- MgCd2O3 (P-3m1), +1.5% equibiaxial strain in (0001), other strain components zero: DFT-r2SCAN nearest-neighbor distance averaged over all atoms 2.273 Å, distance from magnesium to the closest atom in its first coordination shell 2.194 Å, d_max from Mg to its first coordination shell 2.194 Å
- CsZn4P3 (P4/mmm), +2.4% uniaxial strain along [001], other dimensions held: DFT-r2SCAN nearest-neighbor distance averaged over all atoms 2.593 Å, distance from zinc to the closest atom in its first coordination shell 2.397 Å, d_max from Zn to its first coordination shell 2.578 Å